Calculated properties

## hydroxylated bixbyite In2O3(111), with 3.4 bridging OH per nm², Hf atom (in Cl3Hf; bonded to 3 Cl, and to 2 O of the surface) of the adsorbed product of the step O-H* + HfCl4 → O-HfCl3* + HCl, coverage 0.56 per nm²
r²SCAN+rVV10 results
remark: the product may have lower forms
Hf-Cl bond length (min): 2.35 angstrom
max. Hf-Cl bond distance: 2.43 angstrom
distance from Hf to the nearest surface O atom: 1.93 angstrom
d_max(Hf–O) to the surface: 2.13 angstrom
height above the topmost non-hydrogen atom of the adsorbate-free surface: 1.6 angstrom

## Lu3Ni6Si2 (Im-3m), r2SCAN lattice parameters and atomic positions
r2SCAN meta-GGA results
resistivity–mean free path product, constant-λ approximation: 50.8 ×10⁻¹⁶ Ω m²

## Al4C5Zr2 (R-3m), r2SCAN lattice parameters and atomic positions
r²SCAN + SOC results
resistivity–mean free path product for transport along a, constant-λ approximation: 30.2 ×10⁻¹⁶ Ω m²
c-axis ρ₀λ figure of merit in the constant-mean-free-path approximation: 115 ×10⁻¹⁶ Ω m²
ρλ product (constant mean free path, from the direction-averaged conductivity): 40.0 ×10⁻¹⁶ Ω m²

## dissociation of adsorbed CH2CHCO into adsorbed CHCHCO and H on Co(0001)
harmonic transition-state theory on optB88-vdW//rev-vdW-DF2 results
remark: the same calculation in rev-vdW-DF2 missed its lab check on barriers
log10 of the rate constant of the forward reaction in s⁻¹ at 200 °C: 9.6
log10 of the rate constant of the forward reaction in s⁻¹ at 300 °C: 10.3
log10 of the rate constant of the forward reaction in s⁻¹ at 400 °C: 10.7
log10(k_rev/s⁻¹) at 300 °C, per site at unit coverages: 8.5

## the gas-phase dissociative electron attachment e⁻ + GeOBr2 → GeBr2⁻ + O
PBE0-D3(BJ)//ωB97X-D3(BJ) results
remark: not checked against measurements
thermochemical reaction threshold ΔE(0 K): 1.61 eV

## first intermediate in the aqueous cleavage of the Si-O bond of Si(OH)2F-OSiH3 (a cluster model of SiO2) by acid hydrolysis with H3O⁺, 4 further explicit waters, etchant at 1 mol/L, associative path; at this point: adduct
ωB97M-V/SMD//B3LYP-D4 results
Si(central)–O(leaving) Wiberg index: 0.69
q_IAO(central Si): 1.93 e
IAO-derived partial atomic charge on the O being displaced: -1.03 e

## low-density a-InGaZnO4 (ρ = 5.53 g/cm³), O atom (bonded to 2 In, 1 Ga and 1 Zn at 1.87 to 2.50 Å), quenched structure 6, no defects
HSE06 on r²SCAN geometries results
remark: such values missed their lab check; a learned potential made the glass
electric quadrupole coupling constant C_Q of the O-17 nucleus: -2.92 MHz

## inward transport of oxygen atoms at the (10-10)-oriented ruthenium surface, starting at the energetically preferred surface site and ending at the preferred site in the first 2.15 Å below the surface, 1.4 O atoms/nm²
r²SCAN+rVV10 on rescaled rev-vdW-DF2 geometries results
effective barrier for the overall process, ZPE not included: 3.83 eV

## amorphous ternary oxide containing gallium and zinc in a mole ratio of 1 to 1, O vacancy holding one H (charge 0; as H on metal; the missing O was bonded to 2 Ga and 1 Zn; nearest metals Ga at 1.8 Å, Ga at 2.0 Å, Zn at 2.4 Å, Ga at 3.6 Å and Ga at 3.7 Å)
LAK on r²SCAN geometries results
remark: not checked against measurements; a learned potential made the glass; this form is never the stable one in HSE06
overall ESR hyperfine broadening from In, Ga and H nuclei (standard deviation σ): 14.0 mT
square root of the second central moment of the full EPR spectrum due to In, Ga and H hyperfine interactions without the nucleus contributing most: 3.6 mT
normalized participation ratio of the spin density (~160-atom cell): 0.037

## amorphous mixed oxide of indium, gallium and zinc in the atomic proportions 1:3:2, O atom (bonded to 1 Ga and 3 Zn at 1.86 to 2.07 Å), quenched structure 5, no defects
LAK on r²SCAN geometries results
remark: such values missed their lab check; a learned potential made the glass
electric quadrupole coupling constant C_Q of the O-17 nucleus: -2.88 MHz

## amorphous In-Ga-Zn oxide (In:Ga:Zn = 2:1:2), Zn atom (bonded to 4 O at 1.91 to 2.02 Å), defect-free, quenched sample 2
r2SCAN meta-GGA results
remark: such values missed their lab check; a learned potential made the glass
C_Q(⁶⁷Zn): 26.0 MHz
quadrupolar asymmetry: 0.38

## SiH(OH2) + H⁻ channel of DEA to gaseous SiH2(OH2)
B2GP-PLYP-D3(BJ)//ωB97X-D3(BJ) results
remark: not checked against measurements
thermochemical reaction threshold ΔE(0 K): 2.69 eV